DFT results

Task: estimate the r2SCAN meta-GGA result for Rh3CuZn4 [I4/mmm, #139].
Answer: bare plasma frequency ω_pl 5.42 eV, √⟨v_F²⟩ 7.75 ×10⁵ m/s, ρ_0 × λ 13.3 ×10⁻¹⁶ Ω m², lowest Drude plasma frequency 4.87 eV, largest intraband plasma frequency 5.67 eV and resistivity–mean free path product along the best axis 12.2 ×10⁻¹⁶ Ω m²

Q: What does r2SCAN meta-GGA give for Sr2NiGa3Ge4 [P-4m2, #115]?
A: The bare plasma frequency ω_pl is 4.45 eV, the √⟨v_F²⟩ is 6.92 ×10⁵ m/s, the ρ_0 × λ is 21.1 ×10⁻¹⁶ Ω m², the lowest Drude plasma frequency is 1.25 eV, the largest intraband plasma frequency is 5.38 eV and the resistivity–mean free path product along the best axis is 14.9 ×10⁻¹⁶ Ω m².

Task: estimate the r2SCAN meta-GGA result for CaCu4As2 [R-3m].
Answer: bare plasma frequency ω_pl 3.18 eV, √⟨v_F²⟩ 5.88 ×10⁵ m/s, ρ_0 × λ 29.4 ×10⁻¹⁶ Ω m², lowest Drude plasma frequency 2.95 eV, largest intraband plasma frequency 3.29 eV and resistivity–mean free path product along the best axis 27.5 ×10⁻¹⁶ Ω m²

Task: estimate the r2SCAN meta-GGA result for Nb2CoSi2 [C2/m].
Answer: bare plasma frequency ω_pl 1.86 eV, √⟨v_F²⟩ 2.58 ×10⁵ m/s, ρ_0 × λ 38.8 ×10⁻¹⁶ Ω m², lowest Drude plasma frequency 1.63 eV, largest intraband plasma frequency 2.17 eV and resistivity–mean free path product along the best axis 28.8 ×10⁻¹⁶ Ω m²